Simulation summary

Q: What does GGA-PBEsol give for ordered TlGaSe0.5Te0.25S1.25 (Pm, No. 6) (remark: doubtful: the cell and its end members may not have kept one structure)?
A: The energy of mixing from Tl2Ga2SeTe3 and Tl2Ga2SeS3 in the Pma2 structure is 8.964 meV/atom.

Q: What does PET-OMat-S (machine-learned potential) give for a neutral vacancy on the Bi sublattice in ScBiAl2O6 (R3, No. 146) (40-atom cell, μ_i = μ_i(pure element))?
A: The formation energy is 4.88 eV.

Q: What does GGA-PBEsol give for a neutral B-on-P antisite in wurtzite boron phosphide (P6_3mc, No. 186) (cell size N_atoms = 48)?
A: The calculated widest gap near the Fermi level is 0.583 eV and the calculated gap between filled and empty levels is 0.000 eV.
In the lab, undoped BP (zincblende, F-43m) shows a band gap of 2.1 eV (300 K).

Task: estimate the LDA result for a neutral Si vacancy in 3C-SiC (F-43m) (54-atom cell, C-rich) (remark: doubtful: it includes the strain energy of another functional's geometry).
Answer: formation energy 7.36 eV

Task: estimate the GGA-PBEsol result for Br substituting for Cl in a sheet of ZrNCl (1 in 8) (remark: doubtful).
Answer: electron affinity 4.65 eV

Q: What does GGA-PBE give for the rock salt magnesium oxide(110) surface (22.5-Å-thick slab)?
A: The electron affinity is 2.52 eV.
When MgO (rocksalt, Fm-3m) is measured, the electron affinity is 0.85 eV (300 K).

Q: What does MACE-MPA-0+D3(BJ) (machine-learned potential) give for ScSbSe2Te (R3m, No. 160)?
A: The volume is 26.2 Å³/atom.

Q: What does GGA-PBE give for the InBP2(11-20) surface (P3m1, No. 156) (7.3-Å-thick slab)?
A: The surface energy is 0.01 J/m2.

Task: estimate the r²SCAN result for a neutral Si vacancy (site 5 of 5) in SnCSi14 (P-42m) (32-atom cell, from the pure elements) (remark: doubtful: it includes the strain energy of another functional's geometry).
Answer: formation energy 1.98 eV

Task: estimate the TPSS result for a neutral Nb vacancy in fluorite-type NbH2 (Fm-3m) (48-atom cell).
Answer: density of states within about 0.4 eV of the Fermi level 0.374 states/eV per atom

Task: estimate the revPBE result for the (11-20) surface of Cd2SeTe (P3m1) (9.1 Å film) (remark: doubtful: it includes the strain energy of another functional's geometry).
Answer: surface energy 0.10 J/m2

Q: What does GGA-PBE give for the α-cristobalite silica(001) surface (P4_12_12, No. 92) (5.2-Å-thick slab)?
A: The ionization energy is 7.90 eV.
In the lab, SiO2 (amorphous) shows an ionisation energy of 9.4 eV.

Q: What does r²SCAN+rVV10 give for the CaBi2(001) surface (Cmcm, No. 63) (9.1-Å-thick slab)?
A: The work function is 3.74 eV.

Q: What does LDA give for the orthorhombic barium germanate(001) surface (19.3-Å-thick slab) (remark: doubtful: it includes the strain energy of another functional's geometry)?
A: The surface energy is 0.46 J/m2.

Task: estimate the GGA-PBEsol result for the AgCu2AuSn2(100) surface (I4mm, No. 107) (4.1-Å-thick slab).
Answer: surface energy 0.93 J/m2

Task: estimate the HSE06@PBE result for a (11-20)-oriented slab of yttrium orthoaluminate (around 8 Å in thickness, indices relative to the ordered structure's axes, outermost O exchanged for S).
Answer: electron affinity 3.79 eV

Q: What does HSE give for the (11-20) surface of wurtzite AlAs (P63mc) (10.0 Å film)?
A: The electron affinity is 3.69 eV.
Experiment gives AlAs (zincblende, F-43m) an electron affinity of 3.5 eV (298 K).

Q: What does GGA-PBE give for the (0001) surface of β-MoSi2 (P6222) (6.6 Å film)?
A: The surface energy is 2.04 J/m2.

Task: estimate the GGA-PBEsol result for the TiGa3(111) surface (Pm-3m, No. 221) (4.5-Å-thick slab).
Answer: work function 4.38 eV

Task: estimate the MACE-MPA-0+D3(BJ) (machine-learned potential) result for the ordered Cd0.5Mg0.5Te(11-20) surface (P3m1, No. 156) (4.6-Å-thick slab).
Answer: surface energy 0.36 J/m2

Task: estimate the GGA-PBEsol result for F substituting for N in TaMoN (P4/nmm) (1 in 8).
Answer: density of states within about 0.4 eV of the Fermi level 0.338 states/eV per atom

Task: estimate the GGA-PBE result for Al4B4Sb5As3 (P3m1).
Answer: lattice constant a 3.904 Å and lattice constant c 26.45 Å

Task: estimate the rSCAN result for the (11-20) surface of GaAlN2 (R3m) (7.9 Å film) (remark: doubtful: it includes the strain energy of another functional's geometry).
Answer: surface energy 2.23 J/m2

Q: What does HSE give for Bi substituting for Se in ordered W0.5Mo0.5S1.5Se0.5 (P3m1, No. 156) (sublattice concentration 1/4) (remark: doubtful)?
A: The net spin moment of the cell is 0.008 μB and the largest spin moment on one atom is 0.004 μB.